First-principles data

With DFT-PBE, we obtain for SnGe (F-43m) a DOS near EF (about ±0.2 eV) of 0.058 states/eV per atom, an arithmetic mean of the Voigt and Reuss shear moduli of 29.23 GPa, a Young's modulus (Voigt–Reuss–Hill average) of 72.26 GPa, a single-crystal elastic constant C11 of 73.52 GPa, a single-crystal elastic constant C12 of 31.68 GPa and a single-crystal elastic constant C44 of 36.57 GPa.

With DFT (LDA), we obtain for CoMnNiPt (Pmmm) (+1.5% equibiaxial strain in (001)) a DOS near EF (about ±0.2 eV) of 1.247 states/eV per atom, an average band velocity magnitude at EF of 2.491 10⁵ m/s, a spin polarization ratio near the Fermi energy of 30.92 % and a maximum atom-resolved spin moment of 2.697 μB.

With revPBE, we obtain for ordered Zr0.2Ti0.8N (I4/m) (ε_biax = +2% in the (001) plane, all other strains zero) a DOS near EF (about ±0.2 eV) of 0.459 states/eV per atom.

Calculations on siderite (CFeO3) (R-3c) with DFT-PBEsol yield a DOS near EF (about ±0.2 eV) of 0.890 states/eV per atom, a spin polarization ratio near the Fermi energy of -100 % and a maximum atom-resolved spin moment of 3.374 μB. In experiments on it, the ordered moment is 5 μB (calcite type, for Fe, neutron diffraction).

With DFT-PBE, we obtain for Ge3Pb (R3m) a DOS near EF (about ±0.2 eV) of 0.163 states/eV per atom and an average band velocity magnitude at EF of 6.032 10⁵ m/s.

Calculations on CdCu2O4Sn (Imm2) with DFT-PBEsol (remark: not the ground state) yield a DOS near EF (about ±0.2 eV) of 0.371 states/eV per atom, a spin polarization ratio near the Fermi energy of -16.02 % and a maximum atom-resolved spin moment of 0.411 μB.

Calculations on A7 Sb with DFT-PBE (remark: doubtful) yield a DOS near EF (about ±0.2 eV) of 0.067 states/eV per atom.

Calculations on a nanosheet of ReS3SeW (uniaxial strain of +3% in the sheet plane, transverse to the shortest primitive vector) with rev-vdW-DF2 yield a DOS near EF (about ±0.2 eV) of 0.518 states/eV per atom.